crystal, symmetry, system, functional, remark, result
Co4RhNiAl6, Imm2, +0.5% [001] uniaxial strain, HSE, -, density of states within about 0.4 eV of the Fermi energy 0.273 states/eV per atom; spin polarisation of the electronic states near the Fermi level 8.98 %; max. atomic spin moment m_s 1.249 μB
Pt2NiAl3, Ibam, -, r²SCAN, -, density of states within about 0.4 eV of the Fermi energy 0.482 states/eV per atom; ΔE relative to the P-4m2 configuration 11.12 meV atom⁻¹
TaNbSe, P4mm, "ordered, space group P4mm, 27% unlike pairs", rVV10, -, density of states within about 0.4 eV of the Fermi energy 0.631 states/eV per atom; total energy with respect to the P4mm configuration with 54% unlike-atom pairs 1.556 meV atom⁻¹
ordered Zr0.5Ti0.5Si0.75Ge0.25Te, C2, -, HSEsol, -, density of states within about 0.4 eV of the Fermi energy 0.163 states/eV per atom
CoNiV4Se8, P-1, -, GGA-PBEsol, -, density of states within about 0.4 eV of the Fermi energy 0.748 states/eV per atom
ScInSeTe2, R-3m, "ordered, space group R-3m, 0% unlike pairs", rev-vdW-DF2, -, density of states within about 0.4 eV of the Fermi energy 0.268 states/eV per atom
Au12Zn3Cu, Im-3m, +1.2% isotropic strain within the (001) plane, r²SCAN, "doubtful: the k-mesh, or the interpolation on it, may be too coarse", density of states within about 0.4 eV of the Fermi energy 0.309 states/eV per atom
Sc2In4Te3S5, Pm, +1.5% shear strain between [100] and [010], OFR2, -, density of states within about 0.4 eV of the Fermi energy 0.323 states/eV per atom
C12H12Br2Cl2AuN2, P-1, +1.2% [100] uniaxial strain, r2SCAN+rVV10, -, density of states within about 0.4 eV of the Fermi energy 0.091 states/eV per atom; ΔE vs. the undeformed cell 0.068 meV atom⁻¹; uniaxial stress (tension positive) 0.116 GPa
Ti3Pd13, P-6m2, -, r²SCAN, -, density of states within about 0.4 eV of the Fermi energy 0.693 states/eV per atom
SrLaAgZn, Pm, "ordered, space group Pm, 50% unlike pairs", HSE, -, density of states within about 0.4 eV of the Fermi energy 0.764 states/eV per atom
BaMn2PSb, I4mm, spin polarisation off, GGA-PBEsol, -, density of states within about 0.4 eV of the Fermi energy 1.247 states/eV per atom; total energy relative to the ferromagnetically initialized calculation 212.9 meV per Mn atom
PtSSe, P3m1, at 3 GPa, SCAN, -, density of states within about 0.4 eV of the Fermi energy 0.211 states/eV per atom
ordered Sr1.5Ca1.5Zn, Pmm2, -, BEEF-vdW, -, density of states within about 0.4 eV of the Fermi energy 0.998 states/eV per atom
Ti2Pt2Se5Te3, Pm, -, r2SCAN+rVV10, -, density of states within about 0.4 eV of the Fermi energy 0.256 states/eV per atom
Rh2Au4In7Sn, Pm, -, HSE, -, density of states within about 0.4 eV of the Fermi energy 0.316 states/eV per atom